Hf$_2$NbC$_2$ in No. 15 | DFT (r2SCAN) | unscreened free-carrier plasma energy ħω_p: 3.70 eV | lowest bare plasma energy over all polarisations: 3.13 eV | α$_s$ (opaque sample): 50 % | VLT (10 nm film): 33 % | average interband contribution to Im(ε) in the 800–2500 nm range: 24
Tl$_3$CePu$_2$S$_6$ in No. 12 | r²SCAN+rVV10 | V/N: 27.3 A^3/atom